Within r2SCAN, CoNb3S6 (#182) is found to have an energy lowering from the most stable collinear to a non-collinear spin structure of 0.0 meV per magnetic atom, a stabilisation energy of non-collinear magnetic order at fixed crystal structure of 0.0 meV per magnetic atom, a noncoplanar energy gain ΔE vs. the lowest collinear or coplanar spin arrangement of 0.0 meV per magnetic atom, an E(trial's own order) − E(lowest order found, collinear or not) of 0.0 meV per magnetic atom, a resultant moment per magnetic site with spin orientations relaxed of 0.00 μ_B and a net magnetization after relaxing the spin orientations of 0.00 T.